{"formula": "Co3CuAl4", "sg": "P4/mmm, no. 123", "case": "(110) surface plane", "xc": "r2SCAN meta-GGA", "vacuum work function [eV]": 4.73}
{"formula": "Si2Te", "sg": "Cmcm, no. 63", "case": "(010) surface plane", "xc": "r2SCAN+U+rVV10", "vacuum work function [eV]": 4.13}
{"formula": "Sr2Rh2Sb", "sg": "C2/c, no. 15", "case": "(110) surface plane", "xc": "r2SCAN meta-GGA", "vacuum work function [eV]": 2.34}
{"formula": "MoTe", "sg": "P63/m, no. 176", "case": "(10-10) surface plane", "xc": "r2SCAN+rVV10", "vacuum work function [eV]": 5.12}
{"formula": "NbRhP", "sg": "Pnma", "case": "(210) surface", "xc": "r2SCAN meta-GGA", "vacuum work function [eV]": 4.45}
{"formula": "Ti4CO5", "sg": "C2/m, no. 12", "case": "(001) surface plane", "xc": "r2SCAN meta-GGA", "vacuum work function [eV]": 4.89}
{"formula": "La2SnTe", "sg": "C2/c, no. 15", "case": "(22-1) surface plane", "xc": "r2SCAN+rVV10", "vacuum work function [eV]": 3.48}
{"formula": "Cu13Ge2", "sg": "P-1, no. 2", "case": "(113) surface plane", "xc": "r2SCAN meta-GGA", "vacuum work function [eV]": 4.82}
{"formula": "TiCu3Zn", "sg": "Cmcm, no. 63", "case": "(151) surface plane", "xc": "r2SCAN meta-GGA", "vacuum work function [eV]": 4.33}
{"formula": "hR24-tungsten triboride", "case": "(10-11) surface plane", "xc": "r2SCAN meta-GGA", "vacuum work function [eV]": 6.00}
{"formula": "CaPd5P2", "sg": "Immm, no. 71", "case": "(121) surface plane", "xc": "r2SCAN meta-GGA", "vacuum work function [eV]": 4.43}
{"formula": "LaPt2Al2", "sg": "P4/nmm", "case": "(100) surface", "xc": "DFT (PBEsol)", "vacuum work function [eV]": 3.93}